Calculated properties

crystal, symmetry, system, theory, remark, result
BaAgSeF, No. 129, -, HSE06, -, computed minimum direct band gap 2.27 eV; computed electronic band gap E_g with SOC included 2.16 eV
Nb2CrB2, No. 127, -, "r2SCAN, for the best-conducting or the mean polarisation", above a zero of ε1 at 0.41 eV that is too damped to count, lowest plasmon energy ħω_p (highest-conductivity or averaged polarization) 22.63 eV
(10-12) RaCa2O3 surface, No. 164, -, r2SCAN, -, valence band maximum below the vacuum level 3.55 eV
Ba3Sc4O9, R-3, -, HSE06, -, computed minimum direct band gap 5.38 eV; density 5.33 g cm⁻³; energy relative to the most stable decomposition products -11 meV/atom
ZrNi2Al5, No. 139, -, r2SCAN, -, "r2SCAN electron-phonon resistivity at 300 K in the lowest-resistivity direction, including any SOC correction 11.10 μΩ cm"
(112) Pr2Rh2Cu surface, No. 64, -, r2SCAN, -, surface formation energy 1.28 J m-2
Ba2SiTe4, No. 11, -, HSE06, -, high-frequency dielectric constant 6.06; lowest zone-centre optical mode frequency -18 1/cm; highest phonon frequency at Γ with the non-analytical term correction 381 1/cm
CaNd6Se8, Fm-3m, -, r2SCAN, -, volume 28.1 Å³ per atom
Pd3Bi2, No. 63, -, r2SCAN, -, computed band gap 0.00 eV
MoZn3, Pm-3m, -, r2SCAN, -, magnetization M 0.00 μ_B/atom
NdMo6Te4Se4, No. 146, spin polarisation off, r2SCAN+rVV10, -, volume 23.0 Å³ per atom
CaGeN2, No. 122, -, "r2SCAN with the gap of HSE06, with independent particles", -, largest principal refractive index in the long-wavelength limit 2.24; oscillator energy in the single-oscillator model of refractive index dispersion 8.2 eV